First-principles data

Formula; Space group; System; Method; Work function Φ [eV]
titanium tantalum oxide (TiTaO4); Pmc21; (010) facet; GGA-PBEsol; 4.08
Zr-Nb compound ZrNb7; P4/mmm; (421) facet; r²SCAN; 3.70
Pa-Au-Sn compound PaAu2Sn; I4/mmm; (112) facet; r²SCAN; 4.16
magnesium zirconium sulfide (Mg2ZrS3); P-3m1; (10-12) facet; r2SCAN+rVV10; 2.85